Computed values

Pt3Ge2 in Cmcm by r2SCAN (remark: not checked against measurements; the lattice has imaginary phonons at 295 K in one or more functionals) → ballistic conductance per area (across the (111) plane) 0.679 ×10¹⁵ S/m², ballistic conductance per area (mean over all planes) 0.576 ×10¹⁵ S/m²
monoclinic cobalt monogermanide by r²SCAN + SOC (remark: not checked against measurements) → ballistic conductance per area (across the (111) plane) 0.797 ×10¹⁵ S/m², ballistic conductance per area (mean over all planes) 0.622 ×10¹⁵ S/m²